SrCoInF7 in C2/c by r2SCAN → net magnetization 0.00 μB/atom
C6H8FNO2 in P41 by r2SCAN+D3(BJ) (remark: doubtful: the cell isn't fully relaxed) → formation energy per atom -0.33 eV/atom